Calculated properties

Formula & Case & Method & Remark & Result \\
\hline
non-crystalline Si3N4 with 4.3 surface NH2 and 4.3 surface NH per square nanometer & reaction [C4H7O2]* + MoCl5 → Cl* + [C4H7O2]MoCl4 at a full inhibitor layer of butanoic acid (bound by nPrCOOH + NH2* → C4H7O2* + NH3; 4.3 per nm²), less one molecule per cell,, surface cell area 1.16 nm² & r²SCAN+rVV10 & an unconfirmed saddle; one patch of a glass that a learned potential made; the slab has a lower form & Bader charge of the reacting Si atom at the transition state 3.14 e; Bader charge of the reacting O atom at the transition state -1.31 e; Bader charge of the reacting Mo atom at the transition state 2.17 e; Bader charge of the reacting Cl atom at the transition state -0.59 e \\
methylated amorphous SiO2 (a model of SiOCH), with 2.8 Si-CH3 and 1.4 OH per nm² & reaction OctSH → C8H17S* + H* (by S-H scission, opening one of the surface's Si-O bonds; OctSH = 1-octanethiol), 2.90 nm² cell & r²SCAN+rVV10 & one patch of a glass that a learned potential made; the slab may have a lower form & Bader charge of the reacting Si atom at the transition state 3.25 e; Bader charge of the reacting O atom at the transition state -1.56 e; Bader charge of the reacting S atom at the transition state -0.54 e; Bader charge of the reacting H atom at the transition state 0.46 e \\